Al₂PbS₄ (No. 66) by DFT (PBEsol) → unit-cell parameter a 5.919 Å, lattice parameter b 10.29 Å, c-axis lattice parameter 10.35 Å
Al₂Co, (001) surface slab, ca. 8 Å thick, outermost aluminum exchanged for ruthenium by DFT (PBE) → near-Fermi-level density of states (DOS, window half-width ≈ 0.2 eV) 1.172 states/eV per atom, spin polarization P close to the Fermi level -25.53 %, largest single-site spin moment (m_max) 1.375 μ_B
CaMnFeAs2 (I-4m2), (100) surface, 3.8 Å film by DFT-LDA → near-Fermi-level density of states (DOS, window half-width ≈ 0.2 eV) 0.744 states/eV per atom, spin polarization P close to the Fermi level -53.38 %, largest single-site spin moment (m_max) 3.106 μ_B
GeO₈Si₂Sn (No. 35), neutral vacancy on the O sublattice (V(O)) (next to 1 Ge, 1 Si and 1 Sn), 24-atom supercell by LAK → calculated largest energy gap near the Fermi level 2.713 eV, calculated gap between the highest occupied and lowest unoccupied levels 2.713 eV